First-principles data

At the r2SCAN level, an O atom (neighbours Zn at 1.92 Å (which has 4 O), Zn at 1.99 Å (4 O), Zn at 2.13 Å (5 O), In at 2.18 Å (6 O)) in amorphous multicomponent oxide with In, Ga and Zn cations in a mole ratio of 5:1:6 (non-defective cell, melt-quench realization 2) (remark: not checked against measurements; a learned potential made the glass) shows an initial-state O 1s binding energy relative to the average for oxygen in the defect-free film of 0.11 eV. According to r2SCAN, an O atom (neighbours In at 2.08 Å (which has 5 O), Zn at 2.12 Å (5 O), Zn at 2.15 Å (4 O), In at 2.21 Å (5 O); 2.87 Å from the defect) at an O vacancy (charge +2; the missing O was bonded to 2 In and 2 Zn; nearest metals In at 1.6 Å, Zn at 2.8 Å, In at 2.8 Å, Zn at 3.2 Å and Zn at 3.2 Å) in amorphous oxide of In and Zn in the atomic ratio 1:3 (remark: not checked against measurements; a learned potential made the glass; includes a lasting rearrangement of the glass; without the cell's charged background, about 0.2 eV higher per unit of positive charge; with the core hole its sign may differ) has an initial-state O 1s binding energy relative to the average for oxygen in the defect-free film of 0.42 eV and an O 1s BE shift (initial state only, same atom, defective minus pristine) of 0.47 eV. According to r2SCAN, an O atom (bonded to 1 In and 3 Zn; 3.14 Å from the defect) at interstitial H (charge -1; as H on metal; nearest metals In at 1.8 Å, In at 2.0 Å, Zn at 3.0 Å, Zn at 3.0 Å and Zn at 3.2 Å) in amorphous In-Ga-Zn oxide (In:Ga:Zn = 1:1:4) (remark: not checked against measurements; a learned potential made the glass; usually not the lowest form at this charge; includes a lasting rearrangement of the glass; without the cell's charged background, about 0.2 eV higher per unit of positive charge; with the core hole its sign may differ) has an initial-state O 1s binding energy relative to the average for oxygen in the defect-free film of -0.35 eV and an O 1s BE shift (initial state only, same atom, defective minus pristine) of -0.28 eV. At the r2SCAN level, an O atom (bonded to 3 In and 1 Zn; 3.29 Å from the defect) at an O vacancy (charge +2; the missing O was bonded to 4 In; nearest metals In at 2.1 Å, In at 2.2 Å, In at 2.3 Å, In at 2.3 Å and In at 3.4 Å) in amorphous oxide of In and Zn in the atomic ratio 5:1 (remark: not checked against measurements; a learned potential made the glass; includes a lasting rearrangement of the glass; without the cell's charged background, about 0.2 eV higher per unit of positive charge; with the core hole its sign may differ) shows an initial-state O 1s binding energy relative to the average for oxygen in the defect-free film of 0.00 eV and an O 1s BE shift (initial state only, same atom, defective minus pristine) of -0.31 eV. According to r2SCAN, an O atom (bonded to 1 In, 2 Ga and 1 Zn; to 1 In and 2 Ga without the defect; 3.59 Å from the defect) at interstitial H (charge -1; as a hydroxyl; nearest metals Zn at 2.5 Å, Ga at 2.6 Å, Ga at 2.6 Å, Zn at 2.7 Å and In at 3.0 Å) in a-InGaZnO4 (remark: not checked against measurements; a learned potential made the glass; it may ionize in a larger cell; metals trap two of the electrons, and in HSE06 such forms are almost never as stable as charge +1; includes a lasting rearrangement of the glass; without the cell's charged background, about 0.2 eV higher per unit of positive charge; with the core hole its sign may differ) has an initial-state O 1s binding energy relative to the average for oxygen in the defect-free film of -0.49 eV and an O 1s BE shift (initial state only, same atom, defective minus pristine) of -0.20 eV. At the r2SCAN level, an O atom (bonded to 2 In and 2 Zn; 2.80 Å from the defect) at an O vacancy (charge 0; the missing O was bonded to 1 In and 3 Zn; nearest metals Zn at 1.4 Å, Zn at 1.8 Å, Zn at 1.9 Å, In at 2.3 Å and Zn at 3.0 Å) in amorphous In-Zn oxide (In:Zn = 1:1) (remark: not checked against measurements; a learned potential made the glass; with the core hole its sign may differ) shows an initial-state O 1s binding energy relative to the average for oxygen in the defect-free film of 0.10 eV and an O 1s BE shift (initial state only, same atom, defective minus pristine) of 0.20 eV. At the r2SCAN level, an O atom (bonded to 1 In, 1 Ga and 2 Zn; 3.26 Å from the defect) at an O vacancy (charge +2; the missing O was bonded to 3 In and 1 Zn; nearest metals In at 2.4 Å, Zn at 2.5 Å, In at 2.6 Å, In at 2.6 Å and In at 3.4 Å) in amorphous multicomponent oxide with In, Ga and Zn cations in a mole ratio of 2:1:1 (remark: not checked against measurements; a learned potential made the glass; without the cell's charged background, about 0.2 eV higher per unit of positive charge; with the core hole its sign may differ) shows an initial-state O 1s binding energy relative to the average for oxygen in the defect-free film of 0.45 eV and an O 1s BE shift (initial state only, same atom, defective minus pristine) of 0.10 eV. At the r2SCAN level, an O atom (neighbours In at 2.09 Å (which has 5 O), In at 2.11 Å (6 O), In at 2.20 Å (6 O); 2.98 Å from the defect) at an O vacancy holding one H (charge -1; as H on metal; the missing O was bonded to 3 In and 1 Ga; nearest metals In at 2.1 Å, Ga at 2.2 Å, In at 2.5 Å, In at 2.7 Å and In at 3.7 Å) in amorphous oxide of In and Ga in the atomic ratio 3:1 (remark: not checked against measurements; a learned potential made the glass; it may ionize in a larger cell; metals trap two of the electrons, and in HSE06 such forms are almost never as stable as charge +1; without the cell's charged background, about 0.2 eV higher per unit of positive charge; with the core hole its sign may differ) shows an initial-state O 1s binding energy relative to the average for oxygen in the defect-free film of -0.64 eV and an O 1s BE shift (initial state only, same atom, defective minus pristine) of -1.01 eV. According to r2SCAN, an O atom (bonded to 1 In and 2 Zn; 3.12 Å from the defect) at an O vacancy holding one H (charge -1; as H on metal; the missing O was bonded to 1 In, 1 Ga and 2 Zn; nearest metals Zn at 1.9 Å, Ga at 1.9 Å, Zn at 2.4 Å, In at 3.2 Å and Ga at 3.4 Å) in amorphous In-Ga-Zn oxide (In:Ga:Zn = 3:1:2) (remark: not checked against measurements; a learned potential made the glass; it may ionize in a larger cell; metals trap two of the electrons, and in HSE06 such forms are almost never as stable as charge +1; without the cell's charged background, about 0.2 eV higher per unit of positive charge; with the core hole its sign may differ) has an initial-state O 1s binding energy relative to the average for oxygen in the defect-free film of -0.57 eV and an O 1s BE shift (initial state only, same atom, defective minus pristine) of 0.20 eV. According to r2SCAN, an O atom (bonded to 1 In and 2 Ga; 3.59 Å from the defect) at an O vacancy (charge 0; the missing O was bonded to 2 In and 1 Ga; nearest metals In at 1.8 Å, In at 2.3 Å, Ga at 2.6 Å, Ga at 3.0 Å and Ga at 3.3 Å) in amorphous multicomponent oxide with In, Ga and Zn cations in a mole ratio of 3:2:1 (remark: not checked against measurements; a learned potential made the glass; it may ionize in a larger cell; with the core hole its sign may differ) has an initial-state O 1s binding energy relative to the average for oxygen in the defect-free film of 0.90 eV and an O 1s BE shift (initial state only, same atom, defective minus pristine) of -0.03 eV. At the r2SCAN level, an O atom (neighbours Ga at 1.86 Å (which has 4 O), Ga at 2.06 Å (4 O), In at 2.18 Å (6 O), In at 2.33 Å (6 O); 2.35 Å from the defect) at an O vacancy (charge 0; the missing O was bonded to 1 In and 2 Ga; nearest metals Ga at 1.6 Å, In at 1.7 Å, Ga at 2.4 Å, Zn at 2.6 Å and In at 3.4 Å) in amorphous multicomponent oxide with In, Ga and Zn cations in a mole ratio of 3:1:1 (remark: not checked against measurements; a learned potential made the glass; with the core hole its sign may differ) shows an initial-state O 1s binding energy relative to the average for oxygen in the defect-free film of 0.57 eV and an O 1s BE shift (initial state only, same atom, defective minus pristine) of 0.37 eV. According to r2SCAN, an O atom (bonded to 3 In; 3.18 Å from the defect) at an O vacancy holding one H (charge -1; as H on metal; the missing O was bonded to 3 In; nearest metals In at 1.4 Å, In at 1.9 Å, In at 2.3 Å, In at 3.1 Å and In at 3.8 Å) in a-In2O3 (remark: not checked against measurements; a learned potential made the glass; metals trap two of the electrons, and in HSE06 such forms are almost never as stable as charge +1; without the cell's charged background, about 0.2 eV higher per unit of positive charge; with the core hole its sign may differ) has an initial-state O 1s binding energy relative to the average for oxygen in the defect-free film of -0.06 eV and an O 1s BE shift (initial state only, same atom, defective minus pristine) of -0.06 eV. According to r2SCAN, an O atom (bonded to 2 In, 1 Ga and 1 Zn; 2.87 Å from the defect) at an O vacancy (charge 0; the missing O was bonded to 1 In and 2 Ga; nearest metals Ga at 1.4 Å, In at 1.9 Å, Ga at 2.0 Å, In at 3.5 Å and In at 3.6 Å) in amorphous multicomponent oxide with In, Ga and Zn cations in a mole ratio of 4:1:1 (remark: not checked against measurements; a learned potential made the glass; with the core hole its sign may differ) has an initial-state O 1s binding energy relative to the average for oxygen in the defect-free film of -0.03 eV and an O 1s BE shift (initial state only, same atom, defective minus pristine) of 0.07 eV. According to r2SCAN, an O atom (bonded to 1 In and 3 Zn; 3.08 Å from the defect) at interstitial H (charge -1; as H on metal; nearest metals Zn at 1.6 Å, In at 2.0 Å, Zn at 2.3 Å, Zn at 2.8 Å and In at 3.3 Å) in amorphous In-Zn oxide (In:Zn = 1:2) (remark: not checked against measurements; a learned potential made the glass; usually not the lowest form at this charge; without the cell's charged background, about 0.2 eV higher per unit of positive charge; with the core hole its sign may differ) has an initial-state O 1s binding energy relative to the average for oxygen in the defect-free film of -0.19 eV and an O 1s BE shift (initial state only, same atom, defective minus pristine) of 0.10 eV. At the PBEsol on HSE06 geometries level, the model's only O atom bonded to two Zn, one Hf and one In in the amorphous InGaZnO4 in a stack of amorphous HfO2 on amorphous InGaZnO4 (remark: atoms' shifts narrowly missed their lab check; one small model of the interface) shows an O 1s initial-state CLS with respect to the average line position in the a-InGaZnO4 interior of -0.29 eV. At the r2SCAN level, an O atom (bonded to 2 In, 1 Ga and 1 Zn; 3.35 Å from the defect) at interstitial H (charge -1; as a hydroxyl; nearest metals In at 2.5 Å, In at 2.8 Å, In at 2.8 Å, Ga at 2.8 Å and Zn at 2.9 Å) in amorphous multicomponent oxide with In, Ga and Zn cations in a mole ratio of 10:1:1 (remark: not checked against measurements; a learned potential made the glass; it may ionize in a larger cell; metals trap two of the electrons, and in HSE06 such forms are almost never as stable as charge +1; includes a lasting rearrangement of the glass; without the cell's charged background, about 0.2 eV higher per unit of positive charge; with the core hole its sign may differ) shows an initial-state O 1s binding energy relative to the average for oxygen in the defect-free film of 0.19 eV and an O 1s BE shift (initial state only, same atom, defective minus pristine) of -0.01 eV. According to r2SCAN, an O atom (bonded to 2 In and 2 Zn; 2.97 Å from the defect) at an O vacancy (charge 0; the missing O was bonded to 1 In, 1 Ga and 1 Zn; nearest metals Ga at 1.5 Å, Zn at 1.6 Å, In at 2.2 Å, Zn at 3.3 Å and Zn at 3.4 Å) in amorphous multicomponent oxide with In, Ga and Zn cations in a mole ratio of 2:1:2 (remark: not checked against measurements; a learned potential made the glass; with the core hole its sign may differ) has an initial-state O 1s binding energy relative to the average for oxygen in the defect-free film of 0.56 eV and an O 1s BE shift (initial state only, same atom, defective minus pristine) of 0.23 eV. According to r2SCAN, an O atom (bonded to 2 Ga and 1 Zn; 3.18 Å from the defect) at an O vacancy holding one H (charge +1; as H on metal; the missing O was bonded to 1 In and 2 Ga; nearest metals Ga at 1.9 Å, In at 2.5 Å, Ga at 2.9 Å, Ga at 2.9 Å and Ga at 3.3 Å) in amorphous multicomponent oxide with In, Ga and Zn cations in a mole ratio of 1:4:1 (remark: not checked against measurements; a learned potential made the glass; without the cell's charged background, about 0.2 eV higher per unit of positive charge; with the core hole its sign may differ) has an initial-state O 1s binding energy relative to the average for oxygen in the defect-free film of 0.25 eV and an O 1s BE shift (initial state only, same atom, defective minus pristine) of 0.23 eV. At the r2SCAN level, an O atom (bonded to 1 Ga and 3 Zn; 2.39 Å from the defect) at an O vacancy (charge +2; the missing O was bonded to 2 Ga and 1 Zn; nearest metals Ga at 1.9 Å, Ga at 2.0 Å, Zn at 2.2 Å, Zn at 3.1 Å and Ga at 3.2 Å) in amorphous oxide of Ga and Zn in the atomic ratio 1:1 (remark: not checked against measurements; a learned potential made the glass; without the cell's charged background, about 0.2 eV higher per unit of positive charge; with the core hole its sign may differ) shows an initial-state O 1s binding energy relative to the average for oxygen in the defect-free film of 0.45 eV and an O 1s BE shift (initial state only, same atom, defective minus pristine) of 0.65 eV. At the r2SCAN level, an O atom (of a hydroxyl; neighbours Zn at 1.96 Å (which has 4 O), In at 2.30 Å (5 O), In at 2.49 Å (7 O); H at 0.984 Å; 0.98 Å from the defect) at interstitial H (charge -1; as a hydroxyl; nearest metals In at 2.3 Å, Zn at 2.3 Å, In at 2.4 Å, In at 2.5 Å and In at 2.9 Å) in amorphous In-Zn oxide (In:Zn = 2:1) (remark: not checked against measurements; a learned potential made the glass; it may ionize in a larger cell; metals trap two of the electrons, and in HSE06 such forms are almost never as stable as charge +1; includes a lasting rearrangement of the glass; without the cell's charged background, about 0.2 eV higher per unit of positive charge; with the core hole its sign may differ) shows an initial-state O 1s binding energy relative to the average for oxygen in the defect-free film of 0.59 eV and an O 1s BE shift (initial state only, same atom, defective minus pristine) of 1.06 eV. At the r2SCAN level, an O atom (bonded to 4 In; 2.63 Å from the defect) at interstitial H (charge -1; as H on metal; nearest metals In at 1.9 Å, In at 1.9 Å, In at 2.5 Å, In at 2.8 Å and Zn at 3.3 Å) in amorphous In-Ga-Zn oxide (In:Ga:Zn = 5:1:3) (remark: not checked against measurements; a learned potential made the glass; usually not the lowest form at this charge; without the cell's charged background, about 0.2 eV higher per unit of positive charge; with the core hole its sign may differ) shows an initial-state O 1s binding energy relative to the average for oxygen in the defect-free film of -0.62 eV and an O 1s BE shift (initial state only, same atom, defective minus pristine) of -0.14 eV. According to r2SCAN, an O atom (bonded to 1 In and 2 Ga; 3.63 Å from the defect) at interstitial H (charge +1; as a hydroxyl; nearest metals Ga at 2.4 Å, In at 2.5 Å, Ga at 2.6 Å, In at 2.7 Å and Ga at 2.8 Å) in amorphous oxide of In and Ga in the atomic ratio 1:2 (remark: not checked against measurements; a learned potential made the glass; without the cell's charged background, about 0.2 eV higher per unit of positive charge; with the core hole its sign may differ) has an initial-state O 1s binding energy relative to the average for oxygen in the defect-free film of -0.63 eV and an O 1s BE shift (initial state only, same atom, defective minus pristine) of 0.03 eV. At the r2SCAN level, an O atom (bonded to 2 In and 1 Ga; 2.72 Å from the defect) at interstitial H (charge -1; as H on metal; nearest metals In at 1.8 Å, Ga at 2.3 Å, Ga at 2.9 Å, In at 3.0 Å and Ga at 3.2 Å) in amorphous oxide of In and Ga in the atomic ratio 1:1 (remark: not checked against measurements; a learned potential made the glass; usually not the lowest form at this charge; without the cell's charged background, about 0.2 eV higher per unit of positive charge; with the core hole its sign may differ) shows an initial-state O 1s binding energy relative to the average for oxygen in the defect-free film of -0.01 eV and an O 1s BE shift (initial state only, same atom, defective minus pristine) of -0.40 eV. According to r2SCAN, an O atom (bonded to 3 Ga; 2.72 Å from the defect) at interstitial H (charge +1; as a hydroxyl; nearest metals Ga at 2.5 Å, Ga at 2.6 Å, Ga at 2.6 Å, Ga at 3.2 Å and Ga at 3.3 Å) in a-Ga2O3 (remark: not checked against measurements; a learned potential made the glass; without the cell's charged background, about 0.2 eV higher per unit of positive charge; with the core hole its sign may differ) has an initial-state O 1s binding energy relative to the average for oxygen in the defect-free film of 0.03 eV and an O 1s BE shift (initial state only, same atom, defective minus pristine) of 0.08 eV. At the r2SCAN level, an O atom (bonded to 1 In, 1 Ga and 1 Zn; 2.84 Å from the defect) at an O vacancy holding two H (charge 0; as two H on metals; the missing O was bonded to 3 In; nearest metals In at 2.1 Å, In at 2.1 Å, In at 2.1 Å, Ga at 3.2 Å and Zn at 3.7 Å) in amorphous In-Ga-Zn oxide (In:Ga:Zn = 1:2:1) (remark: not checked against measurements; a learned potential made the glass; with the core hole its sign may differ) shows an initial-state O 1s binding energy relative to the average for oxygen in the defect-free film of -0.49 eV and an O 1s BE shift (initial state only, same atom, defective minus pristine) of -0.10 eV. According to r2SCAN, an O atom (bonded to 2 Ga and 1 Zn; 2.83 Å from the defect) at interstitial H (charge -1; as H on metal; nearest metals In at 1.8 Å, Zn at 2.2 Å, Zn at 2.9 Å, Zn at 2.9 Å and Ga at 3.1 Å) in amorphous multicomponent oxide with In, Ga and Zn cations in a mole ratio of 1:3:2 (remark: not checked against measurements; a learned potential made the glass; usually not the lowest form at this charge; includes a lasting rearrangement of the glass; without the cell's charged background, about 0.2 eV higher per unit of positive charge; with the core hole its sign may differ) has an initial-state O 1s binding energy relative to the average for oxygen in the defect-free film of -0.18 eV and an O 1s BE shift (initial state only, same atom, defective minus pristine) of 0.06 eV. At the r2SCAN level, an O atom (bonded to 1 In and 2 Ga; to 2 In and 2 Ga without the defect; 3.02 Å from the defect) at an O vacancy holding one H (charge +1; as H on metal; the missing O was bonded to 2 In and 1 Ga; nearest metals Ga at 1.7 Å, In at 2.2 Å, In at 2.3 Å, Zn at 2.7 Å and Zn at 3.5 Å) in amorphous In-Ga-Zn oxide (In:Ga:Zn = 4:2:3) (remark: not checked against measurements; a learned potential made the glass; without the cell's charged background, about 0.2 eV higher per unit of positive charge; with the core hole its sign may differ) shows an initial-state O 1s binding energy relative to the average for oxygen in the defect-free film of 0.29 eV and an O 1s BE shift (initial state only, same atom, defective minus pristine) of -0.32 eV. According to r2SCAN, an O atom (neighbours Ga at 1.79 Å (which has 4 O), Ga at 1.98 Å (5 O), Ga at 1.98 Å (5 O); 2.69 Å from the defect) at interstitial H (charge -1; as H on metal; nearest metals Ga at 1.7 Å, Ga at 1.8 Å, Ga at 3.2 Å, Ga at 3.3 Å and Ga at 3.6 Å) in amorphous oxide of Ga and Zn in the atomic ratio 2:1 (remark: not checked against measurements; a learned potential made the glass; usually not the lowest form at this charge; includes a lasting rearrangement of the glass; without the cell's charged background, about 0.2 eV higher per unit of positive charge; with the core hole its sign may differ) has an initial-state O 1s binding energy relative to the average for oxygen in the defect-free film of 0.11 eV and an O 1s BE shift (initial state only, same atom, defective minus pristine) of -0.82 eV. According to r2SCAN, an O atom (bonded to 2 In and 1 Ga; to 2 In, 1 Ga and 1 Zn without the defect; 3.74 Å from the defect) at interstitial H (charge +1; as a hydroxyl; nearest metals Ga at 2.3 Å, Ga at 2.4 Å, Ga at 2.6 Å, Zn at 2.7 Å and In at 2.7 Å) in amorphous multicomponent oxide with In, Ga and Zn cations in a mole ratio of 2:2:1 (remark: not checked against measurements; a learned potential made the glass; without the cell's charged background, about 0.2 eV higher per unit of positive charge; with the core hole its sign may differ) has an initial-state O 1s binding energy relative to the average for oxygen in the defect-free film of 0.00 eV and an O 1s BE shift (initial state only, same atom, defective minus pristine) of -0.03 eV.